r2SCAN+rVV10 run on bare monoclinic-phase HfO₂ (1̄11) substrate, Cl atom (bonded to Zr, and to Hf of the surface; one of 2 alike) of intact adsorbed ZrCl4, adsorbate coverage of 0.76 per nm² (remark: partly dissociated, with a bond stretched by over 18%) finished: bond distance R(Cl–Zr) = 2.56 Å, Cl–Hf bond length to the surface = 2.74 Å, height above the topmost non-hydrogen atom of the adsorbate-free surface = 1.6 Å
r2SCAN+rVV10 run on hydroxylated monoclinic ZrO2(-111), with 4.5 bridging OH per nm², Cl atom (bonded to Zr of the surface; accepting an H bond from O) of reacted Si(nPr)Cl3 (split into C3H7Cl2Si (on O and Zr) and Cl (on Zr)), coverage 0.75 per nm² (remark: other products may be lower) finished: Cl–Zr bond length to the surface = 2.68 Å, H···A contact length of the accepted hydrogen bond (D = O) = 2.11 Å, height above the topmost non-hydrogen atom of the adsorbate-free surface = 1.4 Å